Calculated properties

Q: What does r²SCAN+rVV10 give for a N substitutional on Se (N_Se) in hexagonal cadmium selenide?
A: The unpaired electrons (charge 0) is 1 and the unpaired electrons (charge -1) is 0.0.

Q: What does r²SCAN+rVV10 give for a Cr substitutional on Ge (Cr_Ge) in α-germanium telluride in #160?
A: The unpaired electrons (charge +1) is 3, the unpaired electrons (charge 0) is 4, the unpaired electrons (charge -1) is 5, the local moment on the Cr atom (charge +1, in its PAW sphere) is 3.15 μB, the local moment on the Cr atom (charge 0, in its PAW sphere) is 3.48 μB and the local moment on the Cr atom (charge -1, in its PAW sphere) is 3.72 μB.

Task: estimate the r2SCAN result for a Ru substitutional on W (Ru_W) in monoclinic tungsten(VI) oxide in #14 (remark: the spin is unsure).
Answer: unpaired electrons (charge +2) 0.0, unpaired electrons (charge +1) 1, unpaired electrons (charge 0) 2, unpaired electrons (charge -1) 3, unpaired electrons (charge -2) 2 and local moment on the Ru atom (charge +1, in its PAW sphere) 0.53 μB

Q: What does r2SCAN give for a P substitutional on N (P_N) in wurtzite aluminum nitride?
A: The unpaired electrons (charge +6) is 0.0, the unpaired electrons (charge +4) is 0.0, the unpaired electrons (charge +3) is 1, the unpaired electrons (charge +1) is 1 and the unpaired electrons (charge 0) is 0.0.

Q: What does r2SCAN give for Zn on Ge's site in diamond-cubic Ge in Fd-3m?
A: The unpaired electrons (charge -1) is 1, the unpaired electrons (charge -2) is 0.0 and the local moment on the Zn atom (charge -1, in its PAW sphere) is 0.04 μB.

Q: What does r2SCAN give for an Ag interstitial defect (Ag_i) in baddeleyite (zirconium dioxide) (remark: the spin is unsure; a lower state may be missing)?
A: The unpaired electrons (charge +3) is 0.0, the unpaired electrons (charge +2) is 1, the unpaired electrons (charge +1) is 0.0, the unpaired electrons (charge -1) is 0.0 and the local moment on the Ag atom (charge +2, in its PAW sphere) is 0.37 μB.

Q: What does r2SCAN give for an In substitutional on Nb (In_Nb) in ferroelectric lithium niobate (remark: the spin is unsure)?
A: The unpaired electrons (charge +4) is 2, the unpaired electrons (charge +3) is 1, the unpaired electrons (charge +2) is 0.0, the unpaired electrons (charge -1) is 1, the unpaired electrons (charge -2) is 0.0 and the local moment on the In atom (charge +4, in its PAW sphere) is -0.01 μB.

Task: estimate the r2SCAN result for a Co substitutional on Be (Co_Be) in wurtzite beryllium oxide in #186.
Answer: unpaired electrons (charge +1) 4, unpaired electrons (charge 0) 3, unpaired electrons (charge -1) 2, unpaired electrons (charge -2) 1, unpaired electrons (charge -3) 0.0 and local moment on the Co atom (charge +1, in its PAW sphere) 3.00 μB

Task: estimate the r2SCAN result for a Cr interstitial defect (Cr_i) in diamond cubic silicon (remark: a lower state may be missing).
Answer: unpaired electrons (charge +1) 5, unpaired electrons (charge 0) 4, local moment on the Cr atom (charge +1, in its PAW sphere) 3.31 μB and local moment on the Cr atom (charge 0, in its PAW sphere) 3.03 μB

Q: What does r²SCAN+rVV10 give for a Ru substitutional on Mo (Ru_Mo) in molybdenite (molybdenum disulphide) in #194 (remark: the spin is unsure)?
A: The unpaired electrons (charge +2) is 0.0, the unpaired electrons (charge +1) is 1, the unpaired electrons (charge 0) is 0.0 and the local moment on the Ru atom (charge +1, in its PAW sphere) is 0.30 μB.

Q: What does r²SCAN+rVV10 give for a Ru substitutional on Mo (Ru_Mo) in 2H-molybdenum ditelluride (remark: the spin is unsure; a lower state may be missing)?
A: The unpaired electrons (charge -1) is 1 and the local moment on the Ru atom (charge -1, in its PAW sphere) is 0.28 μB.

Task: estimate the r2SCAN result for an Ag substitutional on Si (Ag_Si) in tetragonal GeSi3 in #115 (an ordered alloy, on the 2g site with 2 Si + 2 Ge neighbours at a mean 2.38 Å) (remark: the spin is unsure).
Answer: unpaired electrons (charge 0) 1, unpaired electrons (charge -1) 0.0 and local moment on the Ag atom (charge 0, in its PAW sphere) 0.11 μB

Q: What does r2SCAN give for a Ta interstitial defect (Ta_i) in tetragonal PTO (remark: the spin is unsure; a lower state may be missing)?
A: The unpaired electrons (charge +1) is 0.0.

Task: estimate the r2SCAN result for a Pb substitutional on Al (Pb_Al) in alpha-aluminum oxide.
Answer: unpaired electrons (charge +1) 0.0, unpaired electrons (charge 0) 1, unpaired electrons (charge -1) 0.0 and local moment on the Pb atom (charge 0, in its PAW sphere) 0.29 μB

Task: estimate the r2SCAN result for a Zr substitutional on Al (Zr_Al) in zinc-blende aluminum phosphide in #216.
Answer: unpaired electrons (charge +1) 0.0 and unpaired electrons (charge 0) 1

Q: What does r2SCAN give for N on O's site in MgO in Fm-3m (remark: the spin is unsure)?
A: The unpaired electrons (charge +2) is 3, the unpaired electrons (charge +1) is 2, the unpaired electrons (charge 0) is 1, the unpaired electrons (charge -1) is 0.0, the local moment on the N atom (charge +2, in its PAW sphere) is 1.22 μB and the local moment on the N atom (charge +1, in its PAW sphere) is 0.99 μB.

Task: estimate the r2SCAN result for a Zr substitutional on Hf (Zr_Hf) in monoclinic hafnia in #14 (remark: the spin is unsure).
Answer: unpaired electrons (charge 0) 0.0, unpaired electrons (charge -1) 1, unpaired electrons (charge -2) 0.0 and local moment on the Zr atom (charge -1, in its PAW sphere) 0.39 μB

Task: estimate the r2SCAN result for a B interstitial defect (B_i) in triclinic HZO in #2 (an ordered alloy) (remark: the spin is unsure; a lower state may be missing).
Answer: unpaired electrons (charge +3) 0.0, unpaired electrons (charge +1) 0.0, unpaired electrons (charge 0) 1, unpaired electrons (charge -1) 0.0 and local moment on the B atom (charge 0, in its PAW sphere) 0.17 μB

Task: estimate the r²SCAN+rVV10 result for Fe on Ga's site in zinc-blende GaSb in F-43m.
Answer: unpaired electrons (charge -1) 4 and local moment on the Fe atom (charge -1, in its PAW sphere) 3.20 μB

Q: What does r2SCAN give for interstitial Mo in GaAl7N8 in Cm (an ordered alloy) (remark: the spin is unsure; a lower state may be missing; the guest may have taken a host atom's site)?
A: The unpaired electrons (charge +5) is 1 and the local moment on the Mo atom (charge +5, in its PAW sphere) is 0.78 μB.

Q: What does r2SCAN give for interstitial Ag in rutile TiO2 in P42/mnm (remark: the spin is unsure; a lower state may be missing; the guest may have taken a host atom's site)?
A: The unpaired electrons (charge +2) is 1, the unpaired electrons (charge +1) is 0.0 and the local moment on the Ag atom (charge +2, in its PAW sphere) is 0.45 μB.

Task: estimate the r2SCAN result for interstitial As in 4H-SiC in P63mc (remark: the spin is unsure; a lower state may be missing; the guest may have taken a host atom's site).
Answer: unpaired electrons (charge +5) 0.0, unpaired electrons (charge +2) 1, unpaired electrons (charge +1) 0.0, unpaired electrons (charge 0) 1 and unpaired electrons (charge -1) 0.0

Q: What does r²SCAN+rVV10 give for a Co substitutional on B (Co_B) in h-boron nitride?
A: The unpaired electrons (charge +1) is 1, the unpaired electrons (charge -1) is 3, the unpaired electrons (charge -2) is 2, the local moment on the Co atom (charge +1, in its PAW sphere) is 0.84 μB, the local moment on the Co atom (charge -1, in its PAW sphere) is 2.34 μB and the local moment on the Co atom (charge -2, in its PAW sphere) is 1.71 μB.

Q: What does r2SCAN give for interstitial Mo in cubic BAs in F-43m (remark: the spin is unsure; a lower state may be missing)?
A: The unpaired electrons (charge +2) is 0.0, the unpaired electrons (charge +1) is 1, the unpaired electrons (charge 0) is 0.0 and the local moment on the Mo atom (charge +1, in its PAW sphere) is 0.37 μB.

Task: estimate the r2SCAN result for a C substitutional on F (C_F) in rutile magnesium fluoride (remark: the spin is unsure).
Answer: unpaired electrons (charge +3) 0.0, unpaired electrons (charge +2) 1, unpaired electrons (charge +1) 2, unpaired electrons (charge 0) 3, unpaired electrons (charge -1) 2 and unpaired electrons (charge -2) 1

Task: estimate the r2SCAN result for an As substitutional on Ge (As_Ge) in rutile germania in #136.
Answer: unpaired electrons (charge +1) 0.0 and unpaired electrons (charge 0) 1

Task: estimate the r2SCAN result for Pd on Si's site in zinc-blende GeSi in F-43m (remark: the spin is unsure).
Answer: unpaired electrons (charge 0) 0.0, unpaired electrons (charge -1) 1 and local moment on the Pd atom (charge -1, in its PAW sphere) 0.21 μB

Q: What does r²SCAN+rVV10 give for a Ti interstitial defect (Ti_i) in zinc-blende ZnTe (remark: the spin is unsure; a lower state may be missing)?
A: The unpaired electrons (charge +2) is 2, the unpaired electrons (charge +1) is 3, the local moment on the Ti atom (charge +2, in its PAW sphere) is 1.54 μB and the local moment on the Ti atom (charge +1, in its PAW sphere) is 1.92 μB.

Task: estimate the r2SCAN result for a Cd substitutional on Si (Cd_Si) in alpha-silicon nitride in #159 (on the 6c site with 4 N neighbours at a mean 1.73 Å) (remark: the spin is unsure).
Answer: unpaired electrons (charge 0) 2, unpaired electrons (charge -1) 1, unpaired electrons (charge -2) 0.0 and local moment on the Cd atom (charge 0, in its PAW sphere) 0.05 μB

Task: estimate the r²SCAN+rVV10 result for a Si substitutional on Se (Si_Se) in 2H-molybdenum diselenide in #194.
Answer: unpaired electrons (charge 0) 0.0, unpaired electrons (charge -1) 1 and local moment on the Si atom (charge -1, in its PAW sphere) 0.21 μB

Task: estimate the r2SCAN result for a Sr substitutional on Sn (Sr_Sn) in tetragonal rutile tin dioxide.
Answer: unpaired electrons (charge 0) 0.0, unpaired electrons (charge -1) 1 and unpaired electrons (charge -2) 0.0

Q: What does r²SCAN+rVV10 give for a Ta interstitial defect (Ta_i) in cubic In4AsP3 in #215 (an ordered alloy) (remark: the spin is unsure; a lower state may be missing)?
A: The unpaired electrons (charge +5) is 0.0, the unpaired electrons (charge +4) is 1, the unpaired electrons (charge +3) is 2, the unpaired electrons (charge +2) is 1, the local moment on the Ta atom (charge +4, in its PAW sphere) is 0.37 μB and the local moment on the Ta atom (charge +3, in its PAW sphere) is 0.75 μB.